Simulation summary

r2SCAN on r2SCAN+rVV10 geometries predicts that one HCl molecule in amorphous-phase Si₄O₅N₂ (at the bottleneck of one simulation cell, within a ring of 7 Si, 3 N and 4 O, centered 2.23 Å from the nearest atom of the unperturbed glass, shortest contact H···O 1.62 Å) (remark: not checked against measurements; a learned potential made the glass; for the intact gas, which may also react with the glass; the top is approximate, as no saddle converged) has a barrier to permeation (highest point of the easiest path through the glass, relative to the free gas) of 1.63 eV and a barrier to diffusion (highest point of the easiest path through the glass, relative to the lowest site) of 1.54 eV. PBEsol on r2SCAN+rVV10 geometries gives the rutile polymorph of TiO₂ ((110) film strained 50% of the way to the lattice of SnO2, space group Ima2, the ideal rutile cell's axes a ≤ b) (remark: not checked against measurements) a mean Born effective charge of Ti along a of 6.05 e, a mean Born effective charge of Ti along b of 6.05 e, a mean Born effective charge of Ti along c of 6.95 e, a mean Born effective charge of O along a of -3.02 e, a mean Born effective charge of O along b of -3.02 e and a mean Born effective charge of O along c of -3.48 e. HSE06 on r2SCAN+rVV10 geometries predicts that rocksalt-structured GaN with substitutional Sb at a cation fraction of 4.17% (zero stress, one Ga₄₆Sb₂N₄₈ special quasirandom structure (SQS)) (remark: the same calculation in r2SCAN+rVV10 missed its lab check; an electronic state is unsure; a structure has almost no gap, so the k-mesh may be too coarse) has an energy relative to the wurtzite phase of 911.0 meV per formula unit. r2SCAN+rVV10 gives the reaction Mo(CO)6 → Mo(CO)5* + CO at a full inhibitor layer of trimethoxy(propyl)silane (bound by Si(nPr)(OMe)3 + H* → SiC5H13O2* + CH4O; 2.8 per nm²), less one molecule per cell, on amorphous SiO₂ surface with an OH density of 4.1 nm⁻² (supercell area of 1.45 nm²) (remark: one patch of a glass that a learned potential made; the slab has a lower form) a Bader charge of the reacting O atom at the transition state of -1.49 e, a Bader charge of the reacting Mo atom at the transition state of 1.47 e and a Bader charge of the reacting C atom at the transition state of 1.13 e. r2SCAN predicts that H at the grain boundary of a Σ5 (001) twist bicrystal of fcc Rh (1.38 solutes per nm² of boundary) (remark: this method missed its lab check) has a segregation energy from its most stable site in bulk Rh (negative if bound) (most stable site) of -0.28 eV. PBE0-D3(BJ) predicts that gaseous SiH2I2 has a Si-H distance (centre to ligand) of 1.477 Å, a Si-I distance (centre to ligand) of 2.431 Å, an intrinsic atomic orbital charge on the central Si of 0.50 e and a Bader charge on the central Si of 2.46 e. ωB97M-V//ωB97X-D3(BJ) gives gaseous B(SH)3 (name: tris(sulfanyl)borane) (remark: not checked against measurements; the ion is at best metastable) an adiabatic electron affinity of -0.16 eV and an anion vertical detachment energy of 0.87 eV. r2SCAN gives the (C_Si + V_Si) complex in silicon (global-minimum configuration found for each charge state) (remark: the spin is unsure) a transition level above valence band (+1/0) of 0.07 eV, a pressure coefficient of the transition level's height above the valence band (+1/0) of -31 meV/GPa and a pressure coefficient of the transition level's depth below the conduction band (+1/0) of 13 meV/GPa. optB88-vdW//rev-vdW-DF2 predicts that atomic O adsorbed on Ir(111) precovered with 7.4 O per nm² (1.61 nm² cell) (remark: the same calculation in rev-vdW-DF2 missed its lab check on clean surfaces) has a formation energy (against H2O(g) and H2(g)) of 1.12 eV. r2SCAN gives an O atom (bonded to 3 In and 1 Zn; 3.61 Å from the defect) at an O vacancy holding one H (charge +1; as H on metal; the missing O was bonded to 2 In and 2 Zn; nearest metals Zn at 1.9 Å, In at 2.1 Å, In at 2.9 Å, Zn at 3.1 Å and Ga at 3.1 Å) in a-In–Ga–Zn–O with cation ratio In:Ga:Zn = 3:1:2 (remark: such values missed their lab check; a learned potential made the glass) a quadrupole coupling C_Q of ¹⁷O of -1.97 MHz and a field-gradient asymmetry η of 0.47. binary-encounter-Bethe (BEB) theory on Hartree-Fock orbitals with an ωB97M-V threshold gives gaseous BiOF (name: fluorooxobismuth) (remark: not checked against measurements) a total electron-impact ionization cross section at 100 eV of 6.37 Å², a total electron-impact ionization cross section at 200 eV of 5.33 Å², a total electron-impact ionization cross section at 500 eV of 3.27 Å² and a total electron-impact ionization cross section at 1000 eV of 2.02 Å². HSE06 ΔSCF on r2SCAN+rVV10 geometries gives a C atom (bonded to 3 H and N; C-N 1.45 Å; one of 7 alike) of intact adsorbed Zr(NMe2)4 on amorphous Si₃N₄ (NH₂: 4.3 nm⁻², NH: 4.3 nm⁻²) (adsorbed at an areal density of 0.86/nm²) (remark: not checked against measurements; one small patch, and a learned potential made the glass; the surface is metastable, as it has a lower form; partly dissociated, with a bond stretched by over 18%; a bond of the surface opens) a core-level C 1s binding-energy shift (relative to C bonded to 3 H and N in gaseous Zr(NMe2)4) of -0.68 eV. rev-vdW-DF2 gives the band of the antisymmetric B-Cl stretch of Cl bonded to B and Ru (mixed with the Ru-B stretch of B bonded to two Cl and three Ru; one mode per cell) at the reacting site after the step BCl3 → BCl2* + Cl* on clean Ru(0001) surface (simulation cell of 1.0 nm²) (remark: the product may have lower forms) a mean length of the stretching bonds of 1.883 Å. harmonic transition-state theory on optB88-vdW//rev-vdW-DF2 gives conversion of the ring species cyclo[CCCH₂CHCHCCHCH]* to cyclo[CCCH₂CHCCCHCH]* with release of H* onto Al/Ir-terminated IrAl(110) (remark: the same calculation in rev-vdW-DF2 missed its lab check on barriers) a log10 of the forward rate constant in s⁻¹ (200 °C) of 2.8, a log10 of the forward rate constant in s⁻¹ (300 °C) of 4.7, a log10 of the forward rate constant in s⁻¹ (400 °C) of 6.0 and a log10 of the backward rate constant in s⁻¹ (300 °C, per site at unit coverages) of 1.3. G0W0@r2SCAN on r2SCAN+rVV10 geometries gives Pca2₁ HfO₂ ((001) growth plane, +2% biaxial strain) (remark: not checked against measurements) a calculated band gap of 6.44 eV. G0W0 from r2SCAN + r2SCAN relaxation energies predicts that a Si_O center in monoclinic zirconia (Wyckoff position 4e, coordinated by 3 Zr and 1 O at an average distance of 2.21 Å) (remark: the host's gap may be too narrow; the carriers probably lie mostly on the host's atoms; not converged with the cell's size; not checked against measurements) has a transition level above valence band (0/-2) of 4.65 eV.